First-principles data

At the B2GP-PLYP-D3(BJ)//ωB97X-D3(BJ) level, the gas-phase dissociative electron attachment e⁻ + SbCl2(NEt2) → SbCl(NEt2) + Cl⁻ (remark: not checked against measurements) shows a thermochemical threshold energy at 0 K of -0.04 eV. According to ωB97M-V//ωB97X-D3(BJ), the gas-phase dissociative ionization e⁻ + Se(OH)(OtBu) → Se(OH)⁺ + OtBu + 2 e⁻ (remark: not checked against measurements) has a thermochemical threshold energy at 0 K of 11.60 eV. According to B2GP-PLYP-D3(BJ)//ωB97X-D3(BJ), e⁻ + Pt(OH)(acetylacetonate) → Pt(OH) + rearranged acetylacetonate⁺ + 2 e⁻ in the gas phase (acac: acetylacetonato) (remark: not checked against measurements) has a thermochemical threshold energy at 0 K of 11.90 eV. At the CCSD(T)//ωB97X-D3(BJ) level, the CF3⁻ + Sb(CF3) fragmentation channel in DEA to gaseous Sb(CF3)2 (remark: not checked against measurements) shows a thermochemical threshold energy at 0 K of 0.35 eV. At the B2GP-PLYP-D3(BJ)//ωB97X-D3(BJ) level, the gas-phase dissociative electron attachment e⁻ + MgH(NEt2) → Mg(NEt2)⁻ + H (remark: not checked against measurements) shows a thermochemical threshold energy at 0 K of 1.95 eV. At the PBE0-D3(BJ)//ωB97X-D3(BJ) level, the gas-phase dissociative electron attachment e⁻ + MgPh2 → MgPh⁻ + Ph (remark: not checked against measurements) shows a thermochemical threshold energy at 0 K of 1.79 eV. At the PBE0-D3(BJ)//ωB97X-D3(BJ) level, the gas-phase dissociative ionization e⁻ + P(NEt2)2(OH) → P(NEt2)(OH) + NEt2⁺ (rearranged) + 2 e⁻ (remark: not checked against measurements) shows a thermochemical threshold energy at 0 K of 8.02 eV. At the PBE0-D3(BJ)//ωB97X-D3(BJ) level, the gas-phase ion-pair formation e⁻ + RuH(hfac)(CO)2 → Ru(hfac)(CO)2⁺ + H⁻ + e⁻ (hfac: hexafluoroacetylacetonato) (remark: not checked against measurements) shows a thermochemical threshold energy at 0 K of 10.60 eV. At the PBE0-D3(BJ)//ωB97X-D3(BJ) level, the gas-phase dissociative ionization e⁻ + CrCpF → CrF⁺ + Cp + 2 e⁻ (remark: not checked against measurements) shows a thermochemical threshold energy at 0 K of 11.24 eV. According to r²SCAN-D4//ωB97X-D3(BJ), the gas-phase ion-pair formation e⁻ + MnCp(CO)(OH2) → Mn(CO)(OH2)⁺ + Cp⁻ + e⁻ (remark: not checked against measurements; a ground state's spin is unsure) has a thermochemical threshold energy at 0 K of 7.31 eV. At the ωB97M-V//ωB97X-D3(BJ) level, the gas-phase ion-pair formation e⁻ + Mn(EtCp)(OH) → Mn(OH)⁺ + EtCp⁻ + e⁻ (remark: not checked against measurements) shows a thermochemical threshold energy at 0 K of 8.97 eV. At the PBE0-D3(BJ)//ωB97X-D3(BJ) level, the gas-phase dissociative ionization e⁻ + MnCp(CO)(SMe2) → MnCp(CO)⁺ + Me2S + 2 e⁻ (remark: not checked against measurements) shows a thermochemical threshold energy at 0 K of 6.85 eV. At the B2GP-PLYP-D3(BJ)//ωB97X-D3(BJ) level, the gas-phase dissociative ionization e⁻ + ScEt3 → ScEt2 + C2H5⁺ + 2 e⁻ (remark: not checked against measurements) shows a thermochemical threshold energy at 0 K of 10.99 eV. At the B2GP-PLYP-D3(BJ)//ωB97X-D3(BJ) level, the gas-phase dissociative ionization e⁻ + Ni(Me-amd)2 → Ni(Me-amd) + Me-amd⁺ (rearranged) + 2 e⁻ (Me-amd: N,N'-dimethylacetamidinato) (remark: not checked against measurements) shows a thermochemical threshold energy at 0 K of 11.49 eV. According to CCSD(T)//ωB97X-D3(BJ), the gas-phase ion-pair formation e⁻ + CrO2H(OiPr) → Cr(O)H(OiPr)⁺ + O⁻ + e⁻ (remark: not checked against measurements; some of this molecule's thresholds have a large triples correction) has a thermochemical threshold energy at 0 K of 12.49 eV. According to B2GP-PLYP-D3(BJ)//ωB97X-D3(BJ), the gas-phase dissociative ionization e⁻ + Ru(vtms)(CO)3 → Ru(vtms)(CO)2 + CO⁺ + 2 e⁻ (vtms: vinyltrimethylsilane) (remark: not checked against measurements) has a thermochemical threshold energy at 0 K of 15.41 eV.